{"formula": "beta-Sn", "sg": "I4₁/amd, No. 141", "case": "+1.5% uniaxial strain along [100]", "xc": "SevenNet-l3i5 (machine-learned potential)", "lowest optical phonon frequency at Γ (imaginary shown as negative) [cm-1]": 42.08}
{"formula": "cubic CaFeO3", "sg": "Pm-3m", "case": "on the lattice of SrFeO3", "xc": "MACE-MPA-0 (machine-learned potential)", "lowest optical phonon frequency at Γ (imaginary shown as negative) [cm-1]": -101.4}
{"formula": "BaNiO₃", "sg": "P6₃mc, No. 186", "case": "-3% uniaxial strain along [11-20]", "xc": "r2SCAN meta-GGA", "remark": "doubtful", "lowest optical phonon frequency at Γ (imaginary shown as negative) [cm-1]": 33.97, "one-third of the trace of the high-frequency dielectric tensor": 5.643, "mean long-wavelength refractive index": 2.376}
{"formula": "W4SiC2P", "sg": "P-6m2", "xc": "DFT (PBEsol)", "lowest optical phonon frequency at Γ (imaginary shown as negative) [cm-1]": 56.37}
{"formula": "AgMg₂BO₄", "sg": "I4̄2m, No. 121", "xc": "PET-OMat-S (machine-learned potential)", "lowest optical phonon frequency at Γ (imaginary shown as negative) [cm-1]": 93.96}
{"formula": "MgCd₄S₃Te₂", "sg": "R3m, No. 160", "case": "on the lattice of MgZn4S3Te2", "xc": "DFT (PBEsol)", "lowest optical phonon frequency at Γ (imaginary shown as negative) [cm-1]": -37.58}
{"formula": "In3Al3Sb2As4", "sg": "P3m1", "xc": "DFT (PBEsol)", "lowest optical phonon frequency at Γ (imaginary shown as negative) [cm-1]": 28.59}
{"formula": "Cd₃TeS₂", "sg": "C2, No. 5", "xc": "r2SCAN meta-GGA", "lowest optical phonon frequency at Γ (imaginary shown as negative) [cm-1]": 21.96}
{"formula": "CsNaCd₂P₂", "sg": "P3̄m1, No. 164", "xc": "DFT (PBEsol)", "lowest optical phonon frequency at Γ (imaginary shown as negative) [cm-1]": 50.36}
{"formula": "In₅NP₄", "sg": "R3m, No. 160", "case": "+1.5% uniaxial strain along [0001]", "xc": "DFT (PBEsol)", "lowest optical phonon frequency at Γ (imaginary shown as negative) [cm-1]": 36.81}
{"formula": "InAlS₃", "sg": "Cmc2₁, No. 36", "xc": "r2SCAN+D3(BJ)", "lowest optical phonon frequency at Γ (imaginary shown as negative) [cm-1]": 46.11}
{"formula": "MgTe", "sg": "R3̄m, No. 166", "case": "+1% biaxial strain in the (0001) plane", "xc": "rev-vdW-DF2", "lowest optical phonon frequency at Γ (imaginary shown as negative) [cm-1]": 59.29}
{"formula": "MgHgZn2S4", "sg": "I-42m", "xc": "PET-OMat-S (machine-learned potential)", "lowest optical phonon frequency at Γ (imaginary shown as negative) [cm-1]": 53.80}
{"formula": "ZnTlAlSeTe₃", "sg": "P1, No. 1", "xc": "HSE12", "lowest optical phonon frequency at Γ (imaginary shown as negative) [cm-1]": 52.58}
{"formula": "PtAlF₆", "sg": "C2/m, No. 12", "xc": "vdW-DF-cx", "lowest optical phonon frequency at Γ (imaginary shown as negative) [cm-1]": 70.75}
{"formula": "ScAgGa", "sg": "P6̄m2, No. 187", "case": "+1.5% uniaxial strain along [1-100], other dimensions held", "xc": "HSE06 hybrid DFT", "lowest optical phonon frequency at Γ (imaginary shown as negative) [cm-1]": 92.95}